* polar Pca2_1 Hf₀.₅Zr₀.₅O₂(001) slab between the (110) faces of two platinum electrodes shorted together, 8 cation planes thick, ordered alloy, fcc Pt strained to fit the film, abrupt single-domain model, polarization counted from cubic fluorite, polarized from bottom to top, with one O vacancy in the outermost layer at the top interface, one per 79 Å², neutral cell: r2SCAN+rVV10 (remark: not checked against measurements; the electrode is strained by up to 5.7%; an electrode reconstructed; includes a change in the film far from the defect) E_f(vacancy) (vs. O₂ at 0 K, uncorrected) 3.08 eV
* TiN/o-Hf₀.₅Zr₀.₅O₂/TiN stack in short circuit ((001)-oriented Pca2_1 film, Ti-terminated (111) electrodes), 8 cation planes thick, ordered alloy, rock-salt TiN strained to fit the film, abrupt single-domain model, polarization counted from cubic fluorite, polarized from bottom to top, with one O vacancy in the outermost layer at the top interface, one per 79 Å², neutral cell: PBEsol with a finer k-mesh on r2SCAN+rVV10 geometries (remark: not checked against measurements; the film became distorted at an interface) E_f(vacancy) (vs. O₂ at 0 K, uncorrected) 5.22 eV
* polar Pca2_1 Hf₀.₅Zr₀.₅O₂(111) slab between the (0001) faces of two ruthenium electrodes shorted together, 6 cation planes thick, ordered alloy, hcp Ru strained to fit the film, abrupt single-domain model, polarization counted from cubic fluorite, polarized from bottom to top, with one O vacancy just under cation plane 3 from the bottom (by its place in the cubic fluorite), on a site that is threefold in the bulk, one per 45 Å², neutral cell: LDA on r2SCAN+rVV10 geometries (remark: not checked against measurements; includes a change in the film far from the defect) E_f(vacancy) (vs. O₂ at 0 K, uncorrected) 6.46 eV
* a shorted capacitor of polar (Pca21) Hf0.5Zr0.5O2 (001) between Mo(110) electrodes, 8 cation planes thick, ordered alloy, bcc Mo strained to fit the film, abrupt single-domain model, polarization counted from cubic fluorite, polarized from bottom to top, with one O vacancy between cation planes 4 and 5 from the bottom, on a site that is threefold in the bulk, one per 79 Å², neutral cell: PBEsol with a finer k-mesh on r2SCAN+rVV10 geometries (remark: not checked against measurements) E_f(vacancy) (vs. O₂ at 0 K, uncorrected) 6.29 eV